PET-OMAD-S (machine-learned potential) run on TaNbMo2S7Se (Cm) (remark: doubtful: it includes the strain energy of another functional's geometry) finished: ΔH_mix relative to Ta2Mo2S7Se (Cm) and Nb2Mo2S7Se (Cm) = 1.038 meV/atom